Computed values

Task: estimate the DFT (r2SCAN) result for Mg1 O3 Pt1 (R3c, #161).
Answer: hole polaron mass 2.3 m_e

Q: What does DFT (r2SCAN) give for CaCd2P2 (P-3m1)?
A: The hole polaron mass is 0.49 m_e.

Q: What does DFT (r2SCAN) give for In1 N7 P4 (Pmn2₁, #31)?
A: The hole polaron mass is 5.3 m_e.

Task: estimate the r²SCAN+rVV10 and r²SCAN result for Ba2 Ge1 S5 (Cm, #8).
Answer: hole polaron mass 3.0 m_e